First-principles data

formula, system, method, remark, result
amorphous SiO2 with a surface F density of 4.1 nm⁻², "MoCl5 adsorbed, A = 1.45 nm², P = 10 Pa", transition-state theory on HSE06-D3(BJ)//r2SCAN+rVV10, not checked against measurements; one patch of a glass that a learned potential made; the slab has a lower form, "log₁₀ of the equilibrium fractional surface coverage of the undissociated molecule at 250 °C, reactions excluded -5.6"
non-crystalline Si3N4 with 4.3 surface NH2 and 4.3 surface NH per square nanometer, "Hf(NO3)4 adsorbed, A = 1.16 nm², P = 10 Pa", transition-state theory on rev-vdW-DF2//r2SCAN+rVV10, not checked against measurements; one patch of a glass that a learned potential made; the slab has a lower form, "log₁₀ of the equilibrium fractional surface coverage of the undissociated molecule at 250 °C, reactions excluded -1.5"
clean Ru(0001) surface, "C6H6 adsorbed, A = 1.01 nm², P = 10 Pa", transition-state theory on optB88-vdW//r2SCAN+rVV10, not checked against measurements, "log₁₀ of the equilibrium fractional surface coverage of the undissociated molecule at 250 °C, reactions excluded 0.0"
bare Mo(110), "(benzene)(1,3-cyclohexadiene)ruthenium adsorbed, 1.12 nm² cell, gas at 10 Pa", transition-state theory on rev-vdW-DF2//r2SCAN+rVV10, this method missed its lab check on desorption; crowded by its periodic images; the adsorbed molecule has a nearly broken bond, "log₁₀ of the equilibrium fractional surface coverage of the undissociated molecule at 250 °C, reactions excluded 0.0"
amorphous Al2O3 surface bearing 7.2 OH groups per nm², "Mo(CO)6 adsorbed on a full inhibitor layer of ethanethiol (bound by EtSH + OH* → C2H5S* + H2O; 4.5 per nm²), A = 1.11 nm², P = 10 Pa", transition-state theory on optB88-vdW//r2SCAN+rVV10, not checked against measurements; one patch of a glass that a learned potential made; the slab has a lower form; with estimated vibrations, "log₁₀ of the equilibrium fractional surface coverage of the undissociated molecule at 250 °C, reactions excluded -7.6"
amorphous HfO2 surface bearing 6.7 OH groups per nm², "isopropanol adsorbed, A = 1.19 nm², P = 10 Pa", transition-state theory on r2SCAN+rVV10, not checked against measurements; one patch of a glass that a learned potential made, "log₁₀ of the equilibrium fractional surface coverage of the undissociated molecule at 250 °C, reactions excluded -1.8"
clean W(110) surface, "bis(ethylbenzene)molybdenum adsorbed on a full inhibitor layer of 3-hexyne (bound by hexyne → C6H9* + ½ H2; 3.4 per nm²), less one molecule per cell,, A = 1.48 nm², P = 10 Pa", transition-state theory on rev-vdW-DF2//r2SCAN+rVV10, not checked against measurements; a structure isn't fully relaxed; with estimated vibrations, "log₁₀ of the equilibrium fractional surface coverage of the undissociated molecule at 250 °C, reactions excluded -6.5"
amorphous TiO2 surface bearing 4.1 OH groups per nm², "tricarbonyl(trimethylenemethane)ruthenium adsorbed on a full inhibitor layer of bis(dimethylamino)dimethylsilane (bound by SiMe2(NMe2)2 + H* → SiC4H12N* + C2H7N; 2.0 per nm²), less one molecule per cell,, A = 1.46 nm², P = 10 Pa", transition-state theory on optB88-vdW//r2SCAN+rVV10, not checked against measurements; one patch of a glass that a learned potential made; with estimated vibrations, "log₁₀ of the equilibrium fractional surface coverage of the undissociated molecule at 250 °C, reactions excluded -5.4"
clean Cu(111) surface, "MoCl5 adsorbed, A = 0.88 nm², P = 10 Pa", transition-state theory on r2SCAN+rVV10, -, "log₁₀ of the equilibrium fractional surface coverage of the undissociated molecule at 250 °C, reactions excluded 0.0"
clean TiN(100) surface, "bis(ethylcyclopentadienyl)ruthenium adsorbed on a full inhibitor layer of butylamine (bound by BuNH2 → C4H10N* + ½ H2; 5.6 per nm²), A = 1.78 nm², P = 10 Pa", transition-state theory on optB88-vdW//r2SCAN+rVV10, not checked against measurements; its electronic state is in doubt; with estimated vibrations, "log₁₀ of the equilibrium fractional surface coverage of the undissociated molecule at 250 °C, reactions excluded -9.0"
"amorphous MoO3, OH coverage 4.1 nm⁻² (native MoOx model)", "MoO2Cl2 adsorbed on a full inhibitor layer of (dimethylamino)trimethylsilane (bound by SiMe3(NMe2) + H* → SiC3H9* + C2H7N; 2.7 per nm²), A = 1.46 nm², P = 10 Pa", transition-state theory on HSE06-D3(BJ)//r2SCAN+rVV10, "not checked against measurements; a surface atom is drawn up, over an unknown barrier; one patch of a glass that a learned potential made; with estimated vibrations", "log₁₀ of the equilibrium fractional surface coverage of the undissociated molecule at 400 °C, reactions excluded -10.8"
hydroxylated m-ZrO2(-111) with 4.5 × 10¹⁴ bridging OH/cm², "3-hexyne adsorbed, A = 1.33 nm², P = 10 Pa", transition-state theory on ωB97M-V//r2SCAN+rVV10, not checked against measurements, "log₁₀ of the equilibrium fractional surface coverage of the undissociated molecule at 250 °C, reactions excluded -5.4"